formula & symmetry & system & method & remark & local spin population from Voronoi analysis [electrons] & s contribution to the site's PAW-sphere spin magnetisation [electrons] & local p-channel spin population (PAW-sphere projection) [electrons] & d-orbital spin population in the atom's PAW sphere [electrons] \\
\hline
monoclinic hafnium(IV) oxide & #14 & Zr$_{Hf}$–Cu$_{i}$, charge 0, spin 1/2, about C1 symmetry, nucleus: Cu with 3 O at 1.95 to 2.19 Å, 1 Zr at 2.55 Å and 3 Hf at 2.63 to 2.74 Å, part of the defect, 2.55 Å from the atom with the most spin & hybrid DFT (HSE06) & this charge is never the stable one & 0.242 & 0.069 & 0.031 & 0.010 \\
ordered Hf$_{0.5}$Zr$_{0.5}$O$_2$ & #7 & Sc$_{Hf}$–V$_{O}$, polar orthorhombic phase, Hf and Zr in alternate (001) planes, charge 0, spin 1/2, on the O site with 2 Hf and 1 Zr at a mean 2.11 Å, about C1 symmetry, nucleus: Sc with 6 O at 2.11 to 2.29 Å, part of the defect, 3.91 Å from the atom with the most spin & hybrid DFT (HSE06) & - & 0.197 & 0.009 & 0.013 & 0.065 \\